Computed values

zirconium iron phosphide (ZrFe5P3) in Pnma
functional: r2SCAN meta-GGA
mean Bader charge on zirconium atoms: 1.69 e
mean Bader charge on iron atoms: 0.28 e
mean Bader charge on phosphorus atoms: -1.04 e

Th2Os2Ge2C in C2/m
functional: HSE06 hybrid DFT
computed energy gap: 0.00 eV

Sn2Bi in Fmmm
functional: r2SCAN+rVV10
PDOS(EF) of tin 5s orbitals per eV per atom of Sn: 0.093
PDOS(EF) of tin 5p orbitals per eV per atom of Sn: 0.34
PDOS(EF) of bismuth 6s orbitals per eV per atom of Bi: 0.035
PDOS(EF) of bismuth 6p orbitals per eV per atom of Bi: 0.48

silver magnesium bromide (Ag2Mg3Br8) in C2/m
functional: r2SCAN+rVV10 shifted to the HSE06 gap
lowest photon energy with direct absorption coefficient α_dir ≥ 1 μm⁻¹: 4.26 eV
computed offset of the absorption onset above the band gap: 0.08 eV
lowest photon energy with direct absorption coefficient α_dir ≥ 10 μm⁻¹: 4.99 eV
direct absorption coefficient at 589 nm: 0.00 per μm
photovoltaic efficiency limit of a 0.5 μm film from direct optical transitions: 0.0 %

double perovskite Sr2GdNbO6
functional: r2SCAN meta-GGA
Nv at 300 K: 1.9e+20 per cm³
ΔE to next VB (same spin): 0.00 eV
energy offset to the valence-band maximum of the other spin channel: 0.22 eV

Au-Zn-In compound Au2Zn2In in I4/mmm
functional: r2SCAN meta-GGA
hyperbolic bandwidth: 0.00 eV
mean interband ε″ (800–2500 nm): 53

V4O5(PO4)2 in P1
functional: r2SCAN+U
44 component of the elastic stiffness tensor in Voigt notation: 70.0 GPa
55 component of the elastic stiffness tensor in Voigt notation: 80.5 GPa
66 component of the elastic stiffness tensor in Voigt notation: 84.5 GPa
14 component of the elastic stiffness tensor in Voigt notation: -13.2 GPa
15 component of the elastic stiffness tensor in Voigt notation: 21.6 GPa
16 component of the elastic stiffness tensor in Voigt notation: -2.6 GPa

potassium iron vanadium oxide (K3FeV2O8) in P-3m1
functional: r2SCAN+U
electron DOS effective mass: 2.5 m0
conduction-band effective DOS at 300 K: 1e+20 per cm³
energy difference from the first conduction band to the next with the same spin: 0.00 eV
separation between the spin-up and spin-down conduction band minima: 1.61 eV
effective hole mass: 2.8 m0
DOS effective mass m*_DOS (holes): 5.3 m0